formula & space group & system & observed & functional & remark & highest optical phonon frequency at Γ [cm-1] \\
\hline
Mg2Sc2Au3Zn & P-4m2 & - & - & GGA-PBEsol & without LO-TO splitting & 268 \\
CdI2-type HfSe2 & - & +1.5% [1-100]/[0001] shear strain & - & HSE06+D3 & without LO-TO splitting & 228 \\
Li2MgZnAs2 & P-4m2 & - & - & GGA-PBEsol & without LO-TO splitting & 407 \\
zinc-blende CdSe & - & uniaxial strain ∥ [110]: +3%, transverse dimensions constant & unstrained CdSe (zincblende, F-43m): zone-centre TO phonon 169 cm⁻¹ (300 K) & bond-order (force field) & without LO-TO splitting & 218 \\
rhombohedral SrPbF6 & #148 & +4.5% [1-100]/[11-20] shear strain & - & GGA-PBEsol & without LO-TO splitting & 540 \\
rhombohedral TiSnPtS6 & #146 & +2.4% biaxial strain in (0001), no Poisson relaxation & - & HSE06+D3(BJ) & without LO-TO splitting & 334 \\
orthorhombic RuNiGaMg & #47 & - & - & HSE & without LO-TO splitting & 371 \\
YVS4 & P-1 & at 3 GPa & - & r2SCAN+D3(BJ) & without LO-TO splitting & 553 \\
tetragonal LaTi2SnC & #123 & - & - & r²SCAN & doubtful: the cells may be in different spin or electronic states, so their differences needn't come from the stated change; without LO-TO splitting & 470 \\
AuC2N3 & Cmcm & +2.4% biaxial strain in the (001) plane & - & r2SCAN+D3(BJ) & without LO-TO splitting & 2432 \\
trigonal Ca2Al2Se5 & #164 & +1.5% biaxial strain in (0001), no Poisson relaxation & - & MACE-MPA-0+D3(BJ) (machine-learned potential) & without LO-TO splitting & 437 \\
In3GaP3As & Cm & +2.4% biaxial strain in the (001) plane, other dimensions held & - & r²SCAN & without LO-TO splitting & 323 \\